DFT results

| crystal | space group | method | density of electronic states g(E) within roughly 0.2 eV on either side of the Fermi level [states/eV per atom] | ⟨vF⟩ [10⁵ m/s] |
|---|---|---|---|---|
| NiAs-type VP | P63/mmc | WC | 0.649 | 2.346 |